Calculated properties

Q: What does PW6B95-D3(BJ)//ωB97X-D3(BJ) give for the complex of RhH2Cl with AlH2Cl formed when RhHCl2 and AlH3 exchange ligands in the gas phase (triplet) (remark: not checked against measurements)?
A: The relative enthalpy at 298 K (vs. separated reactants) is -215.8 kJ mol⁻¹.